First-principles data

* Ag2Au9Sb (P4/mmm): r2SCAN meta-GGA field gradient Vzz (Ag) 0.25 ×10²¹ V/m², field gradient's asymmetry (Ag) 0.00, field gradient Vzz (Sb) 8.73 ×10²¹ V/m², field gradient's asymmetry (Sb) 0.00, quadrupole coupling size (Sb) 115 MHz, highest NQR line (Sb) 34.4 MHz
* Cu2ScTe3 (P21/m): r²SCAN+rVV10 field gradient Vzz (Sc) 0.28 ×10²¹ V/m², field gradient's asymmetry (Sc) 0.77, quadrupole coupling size (Sc) 1.46 MHz, highest NQR line (Sc) 0.293 MHz
* Ba2RhAuZn6 (Fm-3m): r2SCAN meta-GGA field gradient Vzz (Ba) 0.00 ×10²¹ V/m², field gradient Vzz (Rh) 0.00 ×10²¹ V/m², field gradient Vzz (Au) 0.00 ×10²¹ V/m², field gradient Vzz (Zn) -13.2 ×10²¹ V/m², field gradient's asymmetry (Zn) 0.00, quadrupole coupling size (Zn) 38.8 MHz
* Y2BiSbO8 (Cmmm): r2SCAN meta-GGA field gradient Vzz (Sb) -14.6 ×10²¹ V/m², field gradient's asymmetry (Sb) 0.91, quadrupole coupling size (Sb) 192 MHz, highest NQR line (Sb) 51.5 MHz
* Sr2NiGa3Ge4 (P-4m2): r2SCAN meta-GGA field gradient Vzz (Sr) -1.54 ×10²¹ V/m², field gradient's asymmetry (Sr) 0.57, quadrupole coupling size (Sr) 11.4 MHz, highest NQR line (Sr) 1.84 MHz, field gradient Vzz (Ni) -1.58 ×10²¹ V/m², field gradient's asymmetry (Ni) 0.00
* ordered Ba0.5Sr0.5In (P4/mmm): r2SCAN meta-GGA field gradient Vzz (Ba) -4.11 ×10²¹ V/m², field gradient's asymmetry (Ba) 0.00, quadrupole coupling size (Ba) 23.5 MHz, highest NQR line (Ba) 11.7 MHz, field gradient Vzz (Sr) 2.46 ×10²¹ V/m², field gradient's asymmetry (Sr) 0.00
* Tl2Cu(SeO3)2 (C2/m): r²SCAN+U+rVV10 field gradient Vzz (Tl) -17.7 ×10²¹ V/m², field gradient's asymmetry (Tl) 0.16, field gradient Vzz (Cu) -6.37 ×10²¹ V/m², field gradient's asymmetry (Cu) 0.02, quadrupole coupling size (Cu) 33.9 MHz, highest NQR line (Cu) 16.9 MHz
* vacancy-ordered double perovskite K2PdCl6 (Fm-3m): r2SCAN meta-GGA field gradient Vzz (K) 0.00 ×10²¹ V/m², field gradient Vzz (Pd) 0.00 ×10²¹ V/m², field gradient Vzz (Cl) 26.6 ×10²¹ V/m², field gradient's asymmetry (Cl) 0.00, quadrupole coupling size (Cl) 52.6 MHz, highest NQR line (Cl) 26.3 MHz
* ordered BaPt3As0.5P0.5 (R-3m): r2SCAN meta-GGA field gradient Vzz (Ba) -7.07 ×10²¹ V/m², field gradient's asymmetry (Ba) 0.00, quadrupole coupling size (Ba) 40.4 MHz, highest NQR line (Ba) 20.2 MHz, field gradient Vzz (As) -1.35 ×10²¹ V/m², field gradient's asymmetry (As) 0.00
* CeFeH5 (Immm): r2SCAN meta-GGA field gradient Vzz (Fe) 10.7 ×10²¹ V/m², field gradient's asymmetry (Fe) 0.16
* SiSCl (P-1): r²SCAN+rVV10 field gradient Vzz (Si) -3.59 ×10²¹ V/m², field gradient's asymmetry (Si) 0.20, field gradient Vzz (S) -12.6 ×10²¹ V/m², field gradient's asymmetry (S) 0.51, quadrupole coupling size (S) 21.1 MHz, highest NQR line (S) 11.0 MHz
* CsKThF6 (P-31c): r2SCAN meta-GGA field gradient Vzz (Cs) 2.58 ×10²¹ V/m², field gradient's asymmetry (Cs) 0.00, quadrupole coupling size (Cs) 0.214 MHz, highest NQR line (Cs) 0.046 MHz, field gradient Vzz (K) 1.50 ×10²¹ V/m², field gradient's asymmetry (K) 0.00